DFT results

| Compound | System | Functional | Remark | Result |
|---|---|---|---|---|
| Mo diffusion along the Ir(111)/O-terminated α-quartz SiO2(0001) coincidence interface | 13:4 coincidence cell, rotation angle 13.9°, SiO2 strained by -0.4% and -0.4% | r2SCAN | this method missed its lab check; an idealized interface; metastable, as the host can rebuild around the defect | solute segregation energy from the preferred site in bulk iridium (negative for binding) -1.23 eV |
| S at the Σ9 (114)[1-10] symmetric tilt grain boundary in fcc Ir | 0.8 solute atoms per nm² | RPBE | the same calculation in r2SCAN missed its lab check; a lower structure may exist | most negative segregation energy among the sites, from the most stable site in bulk Ir (negative = attractive) -1.49 eV |